DFT results

a-InGaZnO (In:Ga:Zn = 2:1:2), Zn atom (bonded to 4 O at 1.89 to 2.11 Å), undefected host, quenched structure no. 5 by r2SCAN with semicore states (remark: such values missed their lab check; a learned potential made the glass) => ⁶⁷Zn NMR quadrupolar coupling parameter C_Q 25.1 MHz